VSi2 (P6222), P on Si's site near Si on V's site / r2SCAN + defect scattering theory (remark: not checked against measurements; only the initial slope, as a whole at.% may add far less) / Δρ_0,avg/c in the dilute limit 66.0 μΩ cm per at.% / Δρ_0,a/c in the dilute limit 81.7 μΩ cm per at.% / out-of-plane (c-axis) residual resistivity per at.%, dilute limit 34.7 μΩ cm per at.%
2H-MoSe2 (P63/mmc) with W on 4.17% of the Mo sites (6.7×10²⁰ cm⁻³), bulk layered crystal, periodic array of neutral dopants, at the undoped r2SCAN+rVV10 lattice, no spin-orbit coupling / r2SCAN on r2SCAN+rVV10 geometries (remark: not checked against measurements) / valence-band shift ΔE_v relative to the undoped crystal, aligned at the host cores 0.001 eV / spectral weight retained by the valence band edge 100 % / W character of the VBM 2.2 % / CBM shift upon doping, with host-core alignment 0.006 eV / band-unfolding weight of the CBM state 99 % / W-projected weight of the conduction-band edge 1.1 %
amorphous phase of In-Ga-Zn-O with 10:1:1 cation stoichiometry, In atom (bonded to 6 O at 2.06 to 2.51 Å), defect-free, quenched sample 6 / DFT (r2SCAN) (remark: such values missed their lab check, which had only other elements; a learned potential made the glass) / QCC C_Q for In-115 -342 MHz / quadrupolar asymmetry 0.72
hydroxylated Al2O3(0001) of the α phase, with 15.3 bridging OH groups per nm², reaction O-H* + Al(acac)3 → O-Al(acac)2* + Hacac (first ligand exchange), 1.37 nm² cell / RPBE//r2SCAN+rVV10 (remark: r2SCAN+rVV10 missed its lab check on barriers; a higher saddle may lie on the way; other bonds change too) / largest energy rise from any state to any later state along the reaction coordinate, including product desorption 2.87 eV
amorphous Ga-Zn-O with Ga:Zn = 1:2, Ga atom (bonded to 5 O; 3.64 Å from the defect) at an O vacancy (charge 0; the missing O was bonded to 1 Ga and 2 Zn; nearest metals Ga at 1.5 Å, Zn at 1.5 Å, Zn at 2.1 Å, Ga at 3.2 Å and Zn at 3.4 Å) / DFT (r2SCAN) (remark: such values missed their lab check; a learned potential made the glass; the sign means little, as η is near 1) / ⁷¹Ga quadrupolar coupling constant C_Q -9.0 MHz / quadrupolar asymmetry 0.98
H-terminated GaN(0001), reaction AlCH3(g) + H* → AlH(CH3)* (insertion in a surface bond) at a surface Ga atom, H on three top atoms in four, 1.05 nm² cell / transition-state theory on rev-vdW-DF2//r2SCAN+rVV10 (remark: not checked against measurements; a higher saddle may lie on the way; a lower path may exist) / log10 of the reaction rate per free site in s⁻¹ from the gas at 1 Torr and 900 °C 1.4 / log10 of the reaction rate per free site in s⁻¹ from the gas at 1 Torr and 1100 °C 1.5 / log10[k(700 °C)/s⁻¹], starting from the adsorbed state -0.5 / log10[k(900 °C)/s⁻¹], starting from the adsorbed state 1.9 / log10[k(1100 °C)/s⁻¹], starting from the adsorbed state 3.5
amorphous InGaZnO4 quenched at 3 K/ps, O atom (of those within 4 Å) whose 1s level changes most at an O vacancy (charge +2) / r2SCAN with a full core hole (remark: such values missed their lab check; a learned potential made the glass; some sites aren't minima in HSE06; some sites include a lasting rearrangement of the glass) / onset energy E_onset of the O K absorption edge at 0.25 Mb (average of the 3 sites with a first coordination shell of 3 In, 1 eV broadening, calibrated against the measured ZnO peak) 530.70 eV / mean O K-edge absorption onset over the 3 sites bonded to 1 In, 2 Ga and 1 Zn (cross-section threshold 0.25 Mb, 1 eV broadening, calibrated to the measured ZnO peak) 532.32 eV / mean O K-edge absorption onset over the 4 sites bonded to 1 In, 1 Ga and 1 Zn (cross-section threshold 0.25 Mb, 1 eV broadening, calibrated to the measured ZnO peak) 531.80 eV / mean O K-edge absorption onset over the 4 sites bonded to 1 In, 1 Ga and 2 Zn (cross-section threshold 0.25 Mb, 1 eV broadening, calibrated to the measured ZnO peak) 532.07 eV / O K-edge NEXAFS centroid position (528 to 548 eV, broadened by 1 eV, energy axis calibrated on the experimental ZnO peak, mean of 38 absorbing sites) 538.49 eV / centroid energy E_c of the O K-edge X-ray absorption spectrum (integration window 528–548 eV, 1 eV broadening, measured ZnO peak as energy calibrant, smallest value for 38 sites) 537.81 eV
m-HfO2, W-O pair (W_Hf–O_i), charge -1, spin 1/2, about C1 symmetry, nucleus: Hf with 8 O at 2.06 to 2.44 Å, 3.4 Å from the atom with the most spin / r2SCAN on HSE06 geometries (remark: hardly checked against measurements for such a metal; the isotropic part lacks core polarization) / Hf-177 isotropic HFCC 26.5 MHz / dipolar ¹⁷⁷Hf hyperfine coupling constant T (A∥ = a_iso + 2T) 0.56 MHz
AlAs (F-43m), Mg substituting for Al at the As core of a 30° Shockley partial, Burgers vector 1/6⟨112⟩, line along ⟨110⟩, glide plane (111), core structure: glide set, with its core atoms paired along the line, one defect per 16.1 Å of line / HSE06 on r2SCAN geometries (remark: not checked against measurements) / ground-state charge of the core-segregated defect with E_F at the middle of the band gap -1 e / equilibrium charge state q in the bulk for E_F = E_VBM + E_g/2 -1 e
hydroxylated MgO(111), with 13.1 bridging OH per nm², recoil ejection of OH from the surface, kick along the outward normal to the group OH as a whole, which has 3 O-Mg bonds to the surface and whose O lies 0.96 Å below the highest atom, 0.91 nm² cell at 0 K, one trajectory after a recoil of 6.9 eV / r2SCAN molecular dynamics (remark: the fragment may still share charge with the slab where its flight was stopped) / height gain of the OH after 54.31 fs 3.52 Å
gas-phase reaction LaCp2Ph → LaCp2 + Ph / a collision-limit estimate on PBE0-D3(BJ) (remark: not checked against measurements) / maximum possible log10 k∞ at 200 °C, k∞ in s⁻¹ -14.9 / maximum possible log10 k∞ at 300 °C, k∞ in s⁻¹ -8.8 / maximum possible log10 k∞ at 400 °C, k∞ in s⁻¹ -4.6
ordered Hf0.5Zr0.5O2 (Pc), S-for-O substitution (S_O), on the O site with 2 Hf + 1 Zr neighbours at a mean 2.11 Å, net spin 1 μB at charge +1 and 0 μB at charge 0 / HISS (remark: one charge is never the lowest (negative U); the host also self-traps holes; such barriers missed their lab check, and real ones can be far lower) / classical barrier to hole trapping by the defect in charge state 0, from configuration-coordinate curves 0.33 eV / non-radiative hole-capture barrier by Marcus theory, starting from charge state 0 0.24 eV
gaseous YPhCl2, name: dichloro(phenyl)yttrium / binary-encounter-Bethe (BEB) theory on Hartree-Fock orbitals with an ωB97M-V threshold (remark: not checked against measurements) / Maxwellian EII rate coefficient at kT_e = 2 eV 6.9e-16 m³/s / Maxwellian EII rate coefficient at kT_e = 3 eV 5.3e-15 m³/s / Maxwellian EII rate coefficient at kT_e = 5 eV 3.3e-14 m³/s / Maxwellian EII rate coefficient at kT_e = 10 eV 1.6e-13 m³/s
clean Si(111)-2 × 2 bearing adatoms, band of the Si-Ge stretch of GeH3 bonded to Si (mixed with the motion of the slab's own bonds; 2 modes per cell) at the reacting site after the step Ge2H6(g) → GeH3* + GeH3* (at an adatom and the nearest rest atom (bare Si and bare Si)), 1.5 nm² cell / r2SCAN+rVV10 (remark: not checked against measurements; the product may have lower forms; less sure, as it couples to atoms that were held) / integrated IR absorption intensity per cell, polarised along the surface normal 4.4 km/mol
Si0.5Ge0.5(100) with Si–OH and Ge–H on each dimer, the two orientations alternating along the row, recoil ejection of Si(OH) from the surface, kick along the outward normal to the group Si(OH) as a whole, which has 3 Si-Ge bonds to the surface and whose Si lies 2.10 Å below the highest atom, 1.22 nm² cell at 0 K, one trajectory after a recoil of 7.605 eV / r2SCAN molecular dynamics / height gain of the Si(OH) after 105.96 fs 3.51 Å / height gain of the Si(OH) after 131.4 fs 4.00 Å
O vacancy near the interface of orthorhombic HfO2(100) on amorphous SiO2, 5.7 Å into the amorphous SiO2 from interface 1, at a site bonded to 2 Si, Fermi level at the VBM of orthorhombic HfO2, against O2 molecules / hybrid DFT (HSE06) (remark: one site in one model; includes a wider rearrangement of the stack; not checked against measurements) / formation energy (q = +2) 0.48 eV / formation energy (q = +1) 3.55 eV